Computed values

Calculations on MgMn6SnGe5 [No. 187] with DFT-PBEsol yield a net magnetic moment μ of 0.9 Bohr magnetons per atom. Calculations on an atomically thin sheet of CrSBr [No. 59] (1-layer-thick film) with rev-vdW-DF2 yield a net magnetic moment μ of 1.0 Bohr magnetons per atom.